First-principles data

formula & space group & system & method & remark & result \\
\hline
pyrite-type GeN2 & #205 & - & RS-DDH & - & theoretical lowest direct bandgap 4.329 eV \\
GaAlBSbP2 & #5 & - & DFT-PBEsol & - & mean atomic volume 19.4 Å3/atom \\
sodium lutetium oxide NaLuO2 & #194 & at 6 GPa & DSH & - & theoretical lowest direct bandgap 7.496 eV \\
CaSc2ZrO6 & R3 & +3.6% shear strain between [11-20] and [0001] & DFT-r2SCAN & without LO-TO splitting & ω_max(Γ) 662 cm⁻¹ \\
cadmium tin arsenide CdSn2As2 & #166 & [11-20]–[1-100] shear strain: +4.5% & DFT-r2SCAN & - & lowest zone-centre optic mode frequency (negative when imaginary) 56.54 cm⁻¹ \\
Mo-Ir-Ni compound Mo2IrNi & #47 & - & DFT-HSE06 & - & electronic DOS in a window of about ±0.2 eV centered on the Fermi energy 0.425 states/eV per atom; mean magnitude of the group velocity on the Fermi surface 6.609 10⁵ m/s \\
MgMn6Se5Te2 & #160 & with the lattice vectors of MgZn6Se5Te2 & DFT-r2SCAN & - & magnetic moment per atom 2.14 μB per atom \\
BaSrPdAg & Amm2 & - & DFT-PBEsol & without LO-TO splitting & ω_max(Γ) 126 cm⁻¹ \\
Zn3S2Se & #119 & (100) biaxial strain, ε∥ = -1.5%, ε⊥ = 0 & r2SCAN0 & - & theoretical lowest direct bandgap 4.053 eV \\
magnesium platinum zinc silicide Mg3Pt2ZnSi2 & #156 & - & DFT-HSE06 & - & electronic DOS in a window of about ±0.2 eV centered on the Fermi energy 0.195 states/eV per atom \\
calcium carbonate (CaCO3) & #44 & - & vdW-DF-C09 & - & theoretical band-gap energy 4.86 eV \\
Nb-Cu-Ga compound Nb4CuGa & #97 & - & MACE-MPA-0 (machine-learned potential) & without LO-TO splitting & ω_max(Γ) 226 cm⁻¹ \\
Co-Rh-Pt compound CoRh2Pt & #119 & - & SevenNet-0 (machine-learned potential) & - & lowest zone-centre optic mode frequency (negative when imaginary) 111.5 cm⁻¹ \\
Ga2AlP2N & #8 & - & DFT-r2SCAN & - & ΔEf -0.57 eV/atom \\
hafnium zirconium titanium sulfide HfZrTiS6 & #156 & uniaxial strain ε = -0.75% along [11-20] & rVV10 & - & avg. transverse strain εT 0.141 % \\
La-Zr-Bi compound LaZrBi & #129 & - & PET-MAD-S 1.6 (machine-learned potential) & - & mean atomic volume 29.2 Å3/atom \\